Computed values

Within r2SCAN+rVV10, NiAl(110) on KCl(001) (rock salt structure) (remark: this method failed a lab check: a work of adhesion's change between two substrates) is found to have a work of separation of 0.260 J m⁻², a work of adhesion (capped at twice the metal surface energy) of 0.255 J m⁻² and a contact angle (CA) of 151 deg.
Within r2SCAN+rVV10, a R-3m Ba3As2O8(0001)/P-4m2 AlInAs2(100) [zincblende (110)] stack is found to have a work of separation of 0.302 J m⁻², a shortest film–substrate distance of 2.18 Å and an interface dipole Δ of -1.50 eV.
Within r2SCAN+rVV10, Pm-3m LuPd(110) on Fm-3m Au(110) is found to have a work of separation of 3.02 J m⁻², a shortest film–substrate distance of 2.71 Å and a contact potential V_c of -1.49 eV.
Within r2SCAN+rVV10, a R-3m NaScO2(10-14)/R3m InGaZnO4(11-20) stack is found to have a work of separation of 1.28 J m⁻², a shortest film–substrate distance of 1.95 Å and an interface dipole Δ of -1.54 eV.
a C2/m Ga2O3(100)/P42/mnm SnO2(101) stack was studied in r2SCAN+rVV10, where its work of separation equals 1.56 J m⁻², its shortest film–substrate distance equals 1.87 Å and its interface dipole Δ equals -0.574 eV.
Within r2SCAN+rVV10, Pnnm Bi2O2S(011) on R-3m KLaS2(0001), fit 2 is found to have a work of separation of 0.698 J m⁻², a shortest film–substrate distance of 2.53 Å and an interface dipole Δ of 2.02 eV.
Within r2SCAN+rVV10, a Fm-3m VN(100)/Cmcm ScSi(001) stack is found to have a work of separation of 1.57 J m⁻², a shortest film–substrate distance of 1.90 Å and a contact potential V_c of -0.0358 eV.
Fm-3m NbN(100) on I4/mmm Pr2O2Te(101) was studied in r2SCAN+rVV10 (remark: this method failed a lab check: work of separation), where its work of separation equals 1.05 J m⁻².
Within r2SCAN+rVV10, a F-43m GaAs(110)/Cmc21 ZrGeTe4(010) stack is found to have a work of separation of 0.345 J m⁻², a shortest film–substrate distance of 2.98 Å and an interface dipole Δ of 0.483 eV.
a Fd-3m Gd2Ti2O7(100)/Cmc21 Si2N2O(110) stack was studied in r2SCAN+rVV10, where its work of separation equals 1.58 J m⁻², its shortest film–substrate distance equals 1.60 Å and its interface dipole Δ equals -0.400 eV.
Within r2SCAN+rVV10, a R-3m Ba2NF(01-12)/P-3m1 Nd2O3(0001) stack, lattice match 4 is found to have a work of separation of 0.383 J m⁻², a shortest film–substrate distance of 3.02 Å and an interface dipole Δ of 0.0477 eV.
a P63/mmc VP(10-10)/Pm-3m LaPd3(110) stack was studied in r2SCAN+rVV10, where its work of separation equals 2.82 J m⁻², its shortest film–substrate distance equals 2.29 Å and its contact potential V_c equals 0.763 eV.
Within r2SCAN+rVV10, a P4/nmm PbClF(001)/P42/mnm SnO2(110) stack is found to have a work of separation of 0.621 J m⁻², a shortest film–substrate distance of 2.32 Å and an interface dipole Δ of -0.408 eV.
a Cmcm BaPd(010)/F-43m CdSe(110) stack was studied in r2SCAN+rVV10 (remark: this method failed a lab check: work of separation), where its work of separation equals 1.17 J m⁻².
Within r2SCAN+rVV10, a Pm-3m LaZn(110)/C2/m Zn2V2O7(110) stack (remark: this method failed a lab check: work of separation) is found to have a work of separation of 2.30 J m⁻².
Within r2SCAN+rVV10, a F-43m GaAs(110)/Pm-3m KTaO3(110) stack is found to have a work of separation of 0.977 J m⁻², a shortest film–substrate distance of 1.99 Å and an interface dipole Δ of 1.23 eV.